First-principles data

Q: What does HSE06 give for the (100) surface of MgCd4Se5 in I-4 (19.1 Å film)?
A: The electron affinity is 4.76 eV.

Task: estimate the r2SCAN result for SrMgSe<sub>2</sub> in R-3m, rhombohedral.
Answer: lattice constant a 4.154 Å and lattice constant c 20.38 Å

Task: estimate the HISS result for the (100) surface of In<sub>3</sub>Ga<sub>2</sub>As<sub>2</sub>Sb<sub>3</sub> in I-4m2, tetragonal (slab thickness = 6.6 Å).
Answer: calculated band gap 0.46 eV

Task: estimate the PBEsol result for the (110) surface of In<sub>2</sub>GaTe<sub>3</sub> in I4/mmm, tetragonal (slab thickness = 6.1 Å).
Answer: surface energy 0.18 J/m2

Task: estimate the MS0 result for He<sub>i</sub><sup>0</sup> in KGa in Pnma, orthorhombic (32-site supercell, μ_Ga at the Ga-rich limit) (remark: doubtful: it includes the strain energy of another functional's geometry).
Answer: defect formation energy 0.26 eV

Task: estimate the PBEsol result for pyrochlore-type In<sub>2</sub>Si<sub>2</sub>O<sub>7</sub>.
Answer: energy of formation -2.29 eV/atom

Q: What does HISS give for the (100) surface of ThP<sub>2</sub>S<sub>6</sub> in P4<sub>2</sub>/m, tetragonal (slab thickness = 13.9 Å)?
A: The calculated band gap is 0.00 eV.

Q: What does r2SCAN give for TaPd6Bi in P4/mmm?
A: The lattice constant a is 4.002 Å and the lattice constant c is 8.150 Å.

Task: estimate the HSE06 result for the (010) surface of ordered PbSe<sub>0.6</sub>Te<sub>0.4</sub> in Immm, orthorhombic (slab thickness = 12.5 Å).
Answer: calculated band gap 1.28 eV

Task: estimate the HSE03 result for the (001) surface of Ga2Al3N5 in I4/mmm (10.3 Å film).
Answer: electron affinity 1.81 eV

Task: estimate the r2SCAN result for the (10-10) surface of PtAu in P6<sub>3</sub>/mmc, hexagonal (slab thickness = 14.5 Å).
Answer: work function 5.47 eV

Task: estimate the PBEsol result for NiAl<sub>2</sub>O<sub>4</sub> in I4<sub>1</sub>/amd, tetragonal.
Answer: density of states within about 0.4 eV of the Fermi level 0.431 states/eV per atom, spin polarisation near the Fermi level -99.96 % and largest spin moment on one atom 1.531 μB

Task: estimate the GFN1-xTB (tight binding) result for V<sub>Ru</sub><sup>0</sup> in hcp Ru in P6<sub>3</sub>/mmc, hexagonal (pure-element reservoirs, 36-atom supercell).
Answer: defect formation energy 0.82 eV

Q: What does r2SCAN give for Sr<sub>4</sub>Ir<sub>2</sub>NiPtGa<sub>8</sub> in Cm, monoclinic?
A: The volume is 21.2 Å³/atom.

Q: What does r2SCAN give for Sc5ZrAu4 in P4/mmm?
A: The lattice constant a is 3.337 Å and the lattice constant c is 18.20 Å.

Q: What does HSE06 give for Sr<sub>2</sub>GaTe<sub>4</sub> in P2<sub>1</sub>/m, monoclinic (remark: doubtful: it includes the strain energy of another functional's geometry)?
A: The energy of formation is -1.20 eV/atom.

Q: What does PBEsol give for MgTl2SiSe4 in I-42m (remark: without LO-TO splitting)?
A: The top optical phonon is 404 cm-1.

Q: What does r2SCAN+D4 give for Au2Ag7 in P-31m?
A: The density of states within about 0.4 eV of the Fermi level is 0.242 states/eV per atom.

Task: estimate the r2SCAN result for H<sub>i</sub><sup>0</sup> in La<sub>3</sub>Au<sub>2</sub>Ag<sub>3</sub> in P-62m, hexagonal (cell size N<sub>atoms</sub> = 24).
Answer: density of states within about 0.4 eV of the Fermi level 0.680 states/eV per atom

Task: estimate the r2SCAN result for BaMgLaBiO<sub>5</sub> in Imm2, orthorhombic.
Answer: mean electron mass 1.12 m_e

Task: estimate the PET-OMAD-S (machine-learned potential) result for β-Mn-type Pd<sub>3</sub>Ag<sub>2</sub>S.
Answer: bulk modulus 129 GPa

Q: What does SevenNet-0+D3(BJ) (machine-learned potential) give for Y<sub>2</sub>SiGeO<sub>7</sub> in P4<sub>3</sub>, tetragonal?
A: The transverse speed of sound in a polycrystal is 3.497 km/s and the elastic Debye temperature is 499.0 K.

Task: estimate the PBEsol result for Ag<sub>Zr</sub> (8-fold site) in Mn5Si3-type Zr<sub>5</sub>Si<sub>3</sub> in P6<sub>3</sub>/mcm, hexagonal (site fraction 1/20).
Answer: density of states within about 0.4 eV of the Fermi level 0.564 states/eV per atom

Task: estimate the HSE06 result for Sn<sub>Ga</sub> (site 1 of 2) in Mg<sub>3</sub>Ga<sub>2</sub>Si<sub>3</sub>N<sub>8</sub> in P-4, tetragonal (site fraction 1/4).
Answer: calculated widest gap near the Fermi level 3.844 eV and calculated gap between filled and empty levels 0.000 eV